Simulation summary

formula	symmetry	system	functional	remark	surface energy [J/m2]
Nb3Ni	Pm-3n	(211) surface, no spin	r²SCAN	-	2.4
Cs3LuI6	#5	(001) face	r2SCAN+rVV10	perhaps lowered by a distortion	0.2
Zn4Se3S	#121	(102) face	r2SCAN+rVV10	-	0.6
Ta8Fe	#139	(101) face	r²SCAN	-	2.8
Ta12WO33	#5	(20-1) face	r2SCAN+rVV10	may be polar	1.4
BaIn2Al2	#139	(001) face	r²SCAN	-	0.8
SrCaTl	#62	(101) face	GGA-PBEsol	-	0.6
Ho3Pd3Ga8	Immm	(130) surface	r²SCAN	-	1.4